Computed values

formula	case	theory	remark	thermochemical threshold at 0 K [eV]
the gas-phase dissociative ionization e⁻ + CH3CF2 → CH3CF + F⁺ + 2 e⁻	parent molecule: 1,1-difluoroethyl radical	r2SCAN-D4//ωB97X-D3(BJ)	not checked against measurements	22.51
gas-phase ion-pair formation e⁻ + In(NEtMe)2 → In(NEtMe)⁻ + NEtMe⁺ (rearranged) + e⁻	-	PBE0-D3(BJ)//ωB97X-D3(BJ)	not checked against measurements	5.69
polar dissociation of an isolated C2HCl3 molecule to CHClCCl⁺ and Cl⁻ by electron impact	parent molecule: trichloroethylene	r2SCAN-D4//ωB97X-D3(BJ)	not checked against measurements	8.83
the gas-phase dissociative ionization e⁻ + LaS → La + S⁺ + 2 e⁻	-	B2GP-PLYP-D3(BJ)//ωB97X-D3(BJ)	not checked against measurements; includes a large, rough spin-orbit shift; spin-contaminated; an atom's spin-orbit lowering may be too small	16.15
gas-phase reaction e + B(NH2) → NH2⁺ + B + 2e	-	PBE0-D3(BJ)//ωB97X-D3(BJ)	not checked against measurements	16.63
gas-phase dissociative electron attachment e⁻ + Si(OMe)3(OPh) → Si(OMe)2(OPh) + OCH3⁻	-	PBE0-D3(BJ)//ωB97X-D3(BJ)	not checked against measurements	3.65
gas-phase dissociative electron attachment e⁻ + SiCpCl3 → SiCpCl2⁻ + Cl	-	r2SCAN-D4//ωB97X-D3(BJ)	not checked against measurements	2.17
gas-phase dissociative ionization e⁻ + CHCl=CHCl → CHClCCl + H⁺ + 2 e⁻	parent molecule: (Z)-1,2-dichloroethylene	PBE0-D3(BJ)//ωB97X-D3(BJ)	-	18.13
gas-phase dissociative ionization e⁻ + InMeI → InMe + I⁺ + 2 e⁻	-	PBE0-D3(BJ)//ωB97X-D3(BJ)	not checked against measurements	12.15
gas-phase DEA reaction SiH2F + e⁻ → SiHF + H⁻	-	PBE0-D3(BJ)//ωB97X-D3(BJ)	not checked against measurements	1.97
gas-phase dissociative electron attachment e⁻ + Hf(EtCp)(NMe2) → Hf(EtCp)⁻ + NMe2	-	r2SCAN-D4//ωB97X-D3(BJ)	not checked against measurements; a ground state's spin is unsure	3.21
gas-phase dissociative electron attachment e⁻ + GeMe3(NSi2H6) → GeMe3⁻ + NSi2H6	-	r2SCAN-D4//ωB97X-D3(BJ)	not checked against measurements	2.75
Cl⁺ fragment ion production via e⁻ + ZrFCl2 → ZrFCl + Cl⁺ + 2e⁻ in the gas phase	-	ωB97M-V//ωB97X-D3(BJ)	not checked against measurements	18.34
gas-phase dissociative electron attachment e⁻ + LaMe2 → LaMe⁻ + CH3	-	CCSD(T)//ωB97X-D3(BJ)	not checked against measurements	1.74
dissociative electron capture by gaseous Pb(OH)2 to form the Pb(OH)⁻ anion and neutral OH	-	CCSD(T)//ωB97X-D3(BJ)	not checked against measurements	2.65
polar dissociation of an isolated MoO2F molecule to MoO2⁺ and F⁻ by electron impact	-	ωB97M-V//ωB97X-D3(BJ)	not checked against measurements	11.15
gas-phase DEA reaction SO2Br + e⁻ → SOBr⁻ + O	-	PBE0-D3(BJ)//ωB97X-D3(BJ)	not checked against measurements; a ground state's spin is unsure	1.78
gas-phase dissociative ionization e⁻ + ZrMe(OMe) → Zr(OMe)⁺ + CH3 + 2 e⁻	-	PBE0-D3(BJ)//ωB97X-D3(BJ)	not checked against measurements; a ground state's spin is unsure	8.75
gas-phase dissociative electron attachment e⁻ + ZnPh2 → ZnPh⁻ + Ph	-	B2GP-PLYP-D3(BJ)//ωB97X-D3(BJ)	not checked against measurements	2.48
gas-phase ion-pair formation e⁻ + AsMe2(iPr) → AsMe(iPr)⁺ + CH3⁻ + e⁻	-	CCSD(T)//ωB97X-D3(BJ)	not checked against measurements	10.17
OH⁻ formation from ZrF(OH)3 by gas-phase DEA with loss of neutral ZrF(OH)2	-	CCSD(T)//ωB97X-D3(BJ)	not checked against measurements	3.70
H⁺ fragment ion production via e⁻ + SnH3(SiH3) → SnH2(SiH3) + H⁺ + 2e⁻ in the gas phase	-	CCSD(T)//ωB97X-D3(BJ)	not checked against measurements	16.75
gas-phase DEA reaction SnF2(OH)2 + e⁻ → SnF(OH)2⁻ + F	-	CCSD(T)//ωB97X-D3(BJ)	not checked against measurements	1.45
the gas-phase dissociative ionization e⁻ + GeFCl2 → GeCl2⁺ + F + 2 e⁻	-	r2SCAN-D4//ωB97X-D3(BJ)	not checked against measurements	13.33
the gas-phase dissociative electron attachment e⁻ + Ir(cod) → Ir⁻ + cod	cod: 1,5-cyclooctadiene	ωB97M-V//ωB97X-D3(BJ)	not checked against measurements; far from the other functionals	1.59
gas-phase dissociative ionization e⁻ + SiMe2(OEt) → SiMe(OEt)⁺ + CH3 + 2 e⁻	-	ωB97M-V//ωB97X-D3(BJ)	not checked against measurements	9.91
gas-phase ion-pair formation e⁻ + tBu-amd → (CH3)2CNC(CH3)NC(CH3)3⁺ + CH3⁻ + e⁻	parent molecule: the neutral radical of the N,N'-di-tert-butylacetamidinato ligand	PBE0-D3(BJ)//ωB97X-D3(BJ)	not checked against measurements	8.30
the gas-phase dissociative ionization e⁻ + RuCl3Br → RuCl3 + Br⁺ + 2 e⁻	-	r2SCAN-D4//ωB97X-D3(BJ)	not checked against measurements; a ground state's spin is unsure	13.97
dissociative electron capture by gaseous RuCl2(CO) to form the RuCl2⁻ anion and neutral CO	-	PBE0-D3(BJ)//ωB97X-D3(BJ)	not checked against measurements	-1.02
electron-impact polar dissociation of Mg(OH) gas to OH⁻ + Mg⁺	-	CCSD(T)//ωB97X-D3(BJ)	not checked against measurements	8.96
the gas-phase dissociative electron attachment e⁻ + SiHMe3 → SiMe3⁻ + H	-	PBE0-D3(BJ)//ωB97X-D3(BJ)	not checked against measurements	3.08
gas-phase DEA reaction CoFCl2 + e⁻ → CoFCl + Cl⁻	-	r2SCAN-D4//ωB97X-D3(BJ)	not checked against measurements	-0.81